{"formula": "K5CsTe3", "sg": "P3m1", "xc": "r2SCAN+rVV10", "net spin moment [Bohr magnetons per atom]": 0.0}